DFT results

Formula & Symmetry & Case & Theory & Remark & Result \\
\hline
Ca2Si3O8 & C2/m & - & SevenNet-l3i5 (machine-learned potential) & without LO-TO splitting & highest Γ-point phonon frequency 771 cm^-1 \\
Y4H11F & Cm & - & r2SCAN-L & - & calculated band gap 0.56 eV \\
Cd3MgZn2Se5Te & Cm & +1.5% shear strain between [100] and [010] & HSE06 & - & mean nearest-neighbour distance 2.549 angstrom; shortest Cd–neighbor distance in the first coordination shell 2.638 angstrom; longest center-to-vertex distance in the Cd coordination polyhedron 2.819 angstrom \\
HfBaAsPO8 & Cm & +1.6% biaxial strain in the (100) plane & HSE06 & - & atomic volume 15.8 Å3/atom \\
hexagonal La2O3 & P-3m1 & -2% uniaxial strain along [11-20] & LAK & doubtful & reciprocal of the direction-averaged inverse hole effective mass 1.591 m_0 \\
In3Rh2Fe & P4/mmm & - & PET-OMat-S (machine-learned potential) & not the ground state & atomic volume 16.7 Å3/atom \\
Sr3NbFe2S9 & P-3m1 & - & HSE06 & - & DOS near EF (about ±0.4 eV) 0.265 states/eV per atom; spin polarisation in the vicinity of the Fermi level -1.58 %; highest spin magnetic moment among all atomic sites 3.891 Bohr magnetons \\
Pd3Se & Cmcm & - & r2SCAN & - & DOS near EF (about ±0.2 eV) 0.348 states/eV per atom \\
MgZn2S2Se & I4mm & - & r2SCAN & - & ρ_calc 4.407 g/cm³; mean nearest-neighbour distance 2.415 angstrom; length of lattice vector a 3.545 angstrom; c 17.88 angstrom; ⟨dNN⟩ (Zn site, 6-fold coordination) 2.695 angstrom \\
beta-molybdenum digermanide & I4/mmm & - & WC & - & ΔEf -0.23 eV atom⁻¹ \\
YCaNa3Te4 & P-43m & - & PET-OMat-S (machine-learned potential) & - & VRH shear modulus G 6.16 GPa; polycrystalline Young's modulus (Hill) 17.13 GPa; C11 34.46 GPa; C12 22.06 GPa; C44 6.13 GPa; Poisson's ratio (Voigt–Reuss–Hill average) 0.391 \\
InBa2 & P-62m & - & r2SCAN & - & atomic volume 46.1 Å3/atom \\